Calculations on wolframite-type FeWO$_4$ ((001)-plane biaxial strain: +1.5%) with DFT-r2SCAN yield a first-shell O bond distance (max.) of 2.138 angstrom and an out-of-plane strain ε$_⊥$ for the (001) orientation of -1.102 %.
Calculations on BaSrIn$_4$O$_8$ [Pm] (at 4 GPa) with DFT-r2SCAN yield a first-shell O bond distance (max.) of 2.275 angstrom and a ΔV/V of -3.245 %.
Calculations on montroydite (HgO) [Pnma] (+1.5% strain applied along the [100] axis) with r2SCAN+D3(BJ) yield a first-shell O bond distance (max.) of 2.066 angstrom and a mean transverse normal strain of -0.693 %.